Simulation summary

formula	space group	case	method	remark	result
hexagonal Zr3O	#182	Pd dopant on a Zr site (Pd_Zr), 1 in 18	DFT-r2SCAN	-	lattice constant a 5.658 Å; lattice constant c 5.171 Å; mean distance from the doped site to its 2 nearest neighbours 2.766 Å; change in volume per atom -0.499 %
(11-20) rhombohedral SrPd2Al surface	#166	8.7 Å film	DFT-r2SCAN	-	density of states within about 0.2 eV of the Fermi level 0.500 states/eV per atom
Co2Ni3Al2	C2/m	-	DFT-r2SCAN	doubtful: it includes the strain energy of another functional's geometry	formation energy -0.3 eV per atom
B11 TiAu	#129	Ge dopant on a Ti site (Ge_Ti), 1 in 16	r2SCAN+rVV10+SOC	-	density of states within about 0.4 eV of the Fermi level 0.537 states/eV per atom